First-principles data

| Crystal | Case | Functional | Remark | Activation energy from the local Arrhenius slope for gaseous product desorption at 250 °C [eV] | log10(ν<sub>des</sub> / s⁻¹) of the gaseous product at 250 °C | Base-10 logarithm of the product desorption rate constant in s⁻¹ at 250 °C |
|---|---|---|---|---|---|---|
| amorphous Si3N4 with 4.3 NH2 and 4.3 NH per nm², carrying the product of N-H* + Ru(dmpd)2 → N-Ru(dmpd)* + Hdmpd | reaction Ru(dmpd)* + H2 → RuH* + Hdmpd, cell footprint 1.16 nm², gas pressure set to 10 Pa | transition-state theory on r²SCAN+rVV10 | not checked against measurements; its edge-sharing tetrahedra may be unusually reactive; one patch of a glass that a learned potential made; the precursor's own reaction is doubtful; the slab has a lower form | 2.20 | 20.0 | -1.2 |